Simulation summary

Ti-substituted Pca2₁ Hf0.5Zr0.5O2, 6.25% of cation sites, (001) film at +2% biaxial strain, one quasi-random Hf15Zr15Ti2O64 cell, single domain, axis 1 the long one and 3 along the polarization as counted from fluorite
functional: r2SCAN+rVV10
remark: not checked against measurements
stiffness coefficient C11: 211 GPa
stiffness coefficient C22: 363 GPa
stiffness coefficient C33: 353 GPa
stiffness coefficient C23: 108 GPa
stiffness coefficient C13: 56 GPa
stiffness coefficient C12: 58 GPa

Ru(0001) with one Ru atom 4.2 Å below the surface replaced by Sb
functional: BEEF-vdW on rescaled rev-vdW-DF2 geometries
remark: the same calculation in rev-vdW-DF2 missed its lab check on pure metals
substitutional impurity formation energy (μ_Sb set by gaseous SbH3 minus 3/2 H2, μ_Ru by bulk solid Ru): -0.51 eV

InGaZnO4 (amorphous, low density, 4.75 g/cm³), O atom (bonded to 2 In and 1 Ga; 3.09 Å from the defect) at an O vacancy (charge 0; the missing O was bonded to 3 In; nearest metals In at 1.7 Å, In at 1.9 Å, In at 2.0 Å, Zn at 3.1 Å and Zn at 3.4 Å)
functional: HSE06 on r2SCAN geometries
remark: such values missed their lab check; a learned potential made the glass
¹⁷O quadrupolar coupling constant C_Q: 3.31 MHz

interstitial O at an asymmetric Σ75 (3 -4 0)/(2 -11 10) GB in fcc Cu, 52.2°, site ranked 69 of 96 from the most stable by a learned potential, 1.04 solute atoms per nm²
functional: r²SCAN
remark: not checked against measurements; it moved off that site as it relaxed
solute segregation energy with respect to the most stable solute site in bulk Cu (negative for attraction): -0.56 eV

Ge(100)(2×1)-Br, one Br atop each dimer atom, etch step (*Ge)2(*GeBr)GeBr → the surface without it + GeBr2(g) (GeBr2 leaving, with its neighbour's Br), 1.28 nm² cell
functional: transition-state theory on HSE06-D3(BJ)//r2SCAN+rVV10
remark: r2SCAN+rVV10 missed its lab check on barriers; for the first to leave a perfect terrace; the products lie above the transition state
log10 of the first-order rate constant k (s⁻¹) for crossing the barrier at 25 °C: -39.2
log10 of the first-order rate constant k (s⁻¹) for crossing the barrier at 250 °C: -15.9
log10 of the first-order rate constant k (s⁻¹) for crossing the barrier at 600 °C: -3.5

AlF3 adsorbed on Al-terminated RuAl(100)
functional: rev-vdW-DF2
ZPE change on adsorption: 0.03 eV
sum of net atomic Bader charges over the adsorbate: -0.47 e
ΔWF on adsorption, 1.07 nm² per adsorbate: 0.80 eV
maximum harmonic vibrational wavenumber of the adsorbate: 786 1/cm

surface reaction CH3CH2C(O)CHCCHCH_ads → CH3CH2C(O)CHCCHC_ads + H_ads on single-crystal Ir(211)
functional: harmonic transition-state theory on optB88-vdW//rev-vdW-DF2
remark: the same calculation in rev-vdW-DF2 missed its lab check on barriers
decadic logarithm of the forward rate coefficient in s⁻¹ at 200 °C: 4.7
decadic logarithm of the forward rate coefficient in s⁻¹ at 300 °C: 6.3
decadic logarithm of the forward rate coefficient in s⁻¹ at 400 °C: 7.3
log10 of the site-normalized backward rate constant in s⁻¹ at unit coverages, 300 °C: 4.1

gas-phase ion-pair formation e⁻ + TMDSO → (CH3)2SiHOSi(CH3)2⁺ + H⁻ + e⁻, parent molecule: 1,1,3,3-tetramethyldisiloxane
functional: B2GP-PLYP-D3(BJ)//ωB97X-D3(BJ)
remark: not checked against measurements
thermochemical threshold at 0 K: 9.21 eV

step TaBr5* + Si* → TaBr4* + SiBr* on TaSi2(10-12) with Si termination
functional: harmonic transition-state theory on RPBE//rev-vdW-DF2
remark: the barrier may be far too high, as the path may not begin at the reactant's lowest pose
log10 of the forward rate constant in site⁻¹ s⁻¹ at 200 °C and unit coverages: -1.9
log10 of the forward rate constant in site⁻¹ s⁻¹ at 300 °C and unit coverages: 0.7
log10 of the forward rate constant in site⁻¹ s⁻¹ at 400 °C and unit coverages: 2.5
log10 of the site-normalized backward rate constant in s⁻¹ at unit coverages, 300 °C: -7.2

SiF3CH3(ads) → SiF2CH3(ads) + F(ads) on Si-terminated CoSi2(111)
functional: rev-vdW-DF2
remark: this method missed its lab check
activation energy from the adsorbed reactant: 1.12 eV
energy of the activated complex relative to the reactant in the gas phase: 0.85 eV

gaseous XeF3⁻, singlet, anion of: xenon trifluoride
functional: ωB97X-D3(BJ)
zero-point energy: 0.106 eV

single V atom on freestanding 1T-PtSe2 monolayer with one Se vacancy in the top Se layer
functional: RPBE on r2SCAN+rVV10 geometries
remark: the same calculation in r2SCAN+rVV10 missed its lab check; a lower state that displaces an atom of the sheet isn't counted
E_ads at the most favorable site, referenced to the isolated atom, positive for binding: 4.28 eV
most favourable site energy, adatom on the perfect sheet taken as zero: -1.80 eV

gas-phase dissociative ionization e⁻ + imidazole → C3H3N2⁺ (SMILES C1=CN=C[N]1) + H + 2 e⁻
functional: ωB97M-V//ωB97X-D3(BJ)
thermochemical threshold at 0 K: 13.60 eV

the gas-phase dissociative electron attachment e⁻ + TeOF4 → TeOF3⁻ + F
functional: r2SCAN-D4//ωB97X-D3(BJ)
remark: not checked against measurements
thermochemical threshold at 0 K: -1.39 eV

polar orthorhombic (space group No. 29) HfO2 co-substituted with La (12.5% of cation sites) and Ti (6.25% of cation sites) plus compensating O-site vacancies (3.12% of O sites), stress-free, one quasi-random Hf26La4Ti2O62 cell, single domain, axis 1 the long one and 3 along the polarization as counted from fluorite
functional: HSE06
remark: not checked against measurements; the polar phase is strongly distorted
stiffness coefficient C44: 74 GPa
stiffness coefficient C55: 24 GPa
stiffness coefficient C66: 77 GPa

amorphous mixed oxide of indium, gallium and zinc in the atomic proportions 3:1:2, O atom (bonded to 2 In and 2 Zn; 3.10 Å from the defect) at an O vacancy holding one H (charge +1; as H on metal; the missing O was bonded to 2 In and 2 Zn; nearest metals Zn at 1.9 Å, In at 2.1 Å, In at 2.9 Å, Zn at 3.1 Å and Ga at 3.1 Å)
functional: LAK on r2SCAN geometries
remark: such values missed their lab check; a learned potential made the glass; the sign means little, as η is near 1
¹⁷O quadrupolar coupling constant C_Q: -0.71 MHz

2H-AlN, O_i center, charge -1, spin 1/2, about Cs symmetry, nucleus: N with 4 Al at 1.77 to 2.05 Å and 1 O at 2.03 Å, with the most spin
functional: PBEsol on HSE06 geometries
remark: this charge is never the stable one
isotropic ¹⁴N hfcc: 17.5 MHz
¹⁴N anisotropic hyperfine constant b (A∥ = a + 2b): 28.4 MHz
¹⁴N NQCC: 3.30 MHz
Voronoi spin population of the atom: 0.526 electrons

elementary step CH2N* → HCN* + H* over the silicon-terminated (021) facet of C49-phase TiSi2 (axis convention a < c < b)
functional: harmonic transition-state theory on RPBE//rev-vdW-DF2
decadic logarithm of the forward rate coefficient in s⁻¹ at 200 °C: 4.6
decadic logarithm of the forward rate coefficient in s⁻¹ at 300 °C: 6.1
decadic logarithm of the forward rate coefficient in s⁻¹ at 400 °C: 7.1
log10 of the site-normalized backward rate constant in s⁻¹ at unit coverages, 300 °C: 7.5

gas-phase reaction SiMe3(NHMe) → SiHMe3 + HN=CH2
functional: transition-state theory on ωB97M-V//PBE0-D3(BJ)
remark: not checked against measurements
log10 of the first-order rate coefficient at the high-pressure limit, in s⁻¹, at 200 °C: -25.3
log10 of the first-order rate coefficient at the high-pressure limit, in s⁻¹, at 300 °C: -18.7
log10 of the first-order rate coefficient at the high-pressure limit, in s⁻¹, at 400 °C: -14.1

H at an interstitial site in amorphous In-Ga-Zn oxide (In:Ga:Zn = 4:2:3 at. ratio), 168-atom sample no. 5
functional: DD-PBE0 + transition-state theory with r2SCAN prefactors
remark: a learned potential made the glass; the activation energy is too high, to judge by measurements
log D (base 10, D in cm²/s) for the +1 charge state at 100 °C: -20.3
log D (base 10, D in cm²/s) for the +1 charge state at 200 °C: -16.1
log D (base 10, D in cm²/s) for the +1 charge state at 300 °C: -13.3
log D (base 10, D in cm²/s) for the +1 charge state at 400 °C: -11.3

neutral F atom interacting with a neutral Y atom in vacuum, lowest electronic state found, the interaction energy over the bare nuclei's repulsion
functional: scalar-relativistic r2SCAN
remark: not checked against measurements
screening function φ(0.15 Å): 0.342
screening function φ(0.2 Å): 0.268
screening function φ(0.25 Å): 0.212
screening function φ(0.3 Å): 0.167
screening function φ(0.35 Å): 0.132
screening function φ(0.4 Å): 0.106

ferroelectric t-PbTiO3(001) (P4mm) between (001)-oriented silver plates with no voltage across them, 17 cation planes thick, ending in PbO, fcc Ag strained to fit the film, abrupt single-domain model
functional: RPBE on r2SCAN+rVV10 geometries
remark: the same calculation in r2SCAN+rVV10 missed its lab check; the electrode is strained by up to 5.0%; sensitive to the k-mesh; a band edge is near the Fermi level in r2SCAN+rVV10, so carriers may spill into the film; includes any change in the interface's bonding
Φn(P away from electrode) − Φn(P toward electrode): 1.37 eV

an O vacancy holding one H in amorphous In-Ga-Sn-Zn oxide (In:Ga:Sn:Zn = 2:1:1:2), charge +1, with H bonded to Ga at 1.61 Å, In at 2.13 Å, and 2.59 Å from the nearest O
functional: r²SCAN
remark: a learned potential made the glass; this method's wavenumbers just missed their lab check
highest hydrogen mode frequency, harmonic: 1676 1/cm
q_Bader(H): -0.45 e

gas-phase reaction MoCp2 + HOSiH2OSiH2OH → MoH(OSiH2OSiH2OH)Cp2, second reactant: a molecular model of a pair of neighbouring silanols; surface modeled: silica
functional: r2SCAN-D4//ωB97X-D3(BJ)
remark: not checked against measurements; a proton relay through the neighboring OH wasn't searched, and can be far lower
ΔH‡(298 K) relative to separated reactants on the singlet surface: -14.7 kJ/mol

amorphous SiO2 with 4.1 OH per nm², etch step (*O)3Si(OH) + H2O(g) → (*O)2Si(OH)2 + *OH (H2O breaking the Si-O back bond, with a neighbouring group of the surface as the proton's relay), at the Si that starts bonded to O at 1.59, O at 1.62, O at 1.64 and O at 1.65 Å, whose 1.65 Å bond breaks, 1.45 nm² cell
functional: RPBE//r2SCAN+rVV10
remark: r2SCAN+rVV10 missed its lab check on barriers; a higher saddle may lie on the way; one patch of a glass that a learned potential made; one site of one small amorphous model; the surface is metastable, as it has a lower form
activation energy from the adsorbed state: 1.74 eV
transition-state energy minus the sum of the isolated reactant energies: 1.39 eV
reverse activation energy: 1.90 eV

B1 ZrN (001)–FCC Rh (111) contact, listed from the bottom up, matched at 3:5 surface cells, strained by up to 1.2%, each crystal's close-packed rows turned from the last one's by 14°
functional: r²SCAN
remark: an idealized interface
interlayer spacing (between the lower ZrN and the upper Rh): 2.61 Å
closest N–Rh contact between the ZrN below and the rhodium above: 3.04 Å
closest Zr–Rh contact between the ZrN below and the rhodium above: 2.61 Å

α-Al2O3 (R-3c), vacancy of Al, net spin 2 μB at charge +1 and 3 μB at charge 0, in a metastable form at charge +1
functional: HISS
remark: may be a broken-symmetry spin state; the spin is unsure; such values missed their lab check
E_rel (q = +1, from the q = 0 geometry): 1.55 eV
SHR in charge state +1, from the geometry of charge state 0: 23
effective phonon energy ħΩ in charge state +1, along the +1/0 configuration coordinate: 61 meV
E_rel (q = 0, from the q = +1 geometry): 1.54 eV
SHR in charge state 0, from the geometry of charge state +1: 21
effective phonon energy ħΩ in charge state 0, along the +1/0 configuration coordinate: 65 meV

the reactant complex of the gas-phase ligand exchange TiCl4 + SiH3N(CH3)2 → Ti(N(CH3)2)Cl3 + SiH3Cl, singlet
functional: PBE0-D3(BJ)//ωB97X-D3(BJ)
remark: not checked against measurements
ΔH_298 with respect to the isolated reactants: -43.7 kJ/mol

N-covered Mo5Si3(110) surface with Si termination (atomic N adlayer), 1.01 nm² cell
functional: optB88-vdW//rev-vdW-DF2
remark: not checked against measurements; the surface itself rearranges
mean energy of formation per adsorbate from N2(g) at 14.9 per nm²: -0.80 eV
mean energy of formation per adsorbate from N2(g) at 17.9 per nm²: -0.69 eV

unsupported orthorhombic SnO2(001) film (α-PbO2 type, Pbcn, 4 cation layers), indexed on a 4.7 × 5.7 × 5.2 Å cell, bare
functional: r2SCAN+rVV10
remark: not checked against measurements; it may have no barrier to the lower form; only metastable
effective co-ordination number of cation layer 1, counting inwards from the face whose vacuum level is higher: 4.8
effective co-ordination number of cation layer 2, counting inwards from the face whose vacuum level is higher: 5.9
effective co-ordination number of cation layer 3, counting inwards from the face whose vacuum level is higher: 6.0
effective co-ordination number of cation layer 4, counting inwards from the face whose vacuum level is higher: 4.8

gas-phase dissociative ionization e⁻ + HfCpH → HfH + Cp⁺ + 2 e⁻
functional: PBE0-D3(BJ)//ωB97X-D3(BJ)
remark: not checked against measurements; a ground state's spin is unsure; a structure keeps a stray imaginary mode
thermochemical threshold at 0 K: 12.87 eV

alpha-quartz GeO2, Va_Ge center, charge -1, spin 1/2, about C1 symmetry, nucleus: O with 2 Ge at 1.74 to 1.75 Å, 2.87 Å from the atom with the most spin
functional: r2SCAN on HSE06 geometries
remark: this charge is never the stable one
¹⁷O NQCC: -7.34 MHz
Voronoi spin population of the atom: 0.021 electrons